First-principles data

We ran r2SCAN on BiAuCa2 [No. 225] ((001)-plane biaxial strain: -1.5%) and found that its atomic volume is 26.5 A^3/atom. We ran r2SCAN on VNaCl3 [No. 194] (remark: not the ground state) and found that its atomic volume is 24.4 A^3/atom.